Computed values

At the DFT (LDA) level, the strontium zirconium ruthenium oxide Sr2ZrRuO6 (space group I4/m) (remark: doubtful: it includes the strain energy of another functional's geometry) shows a mixing energy relative to SrRuO3 and SrZrO3 in the I4/mcm structure of -11.41 meV/atom.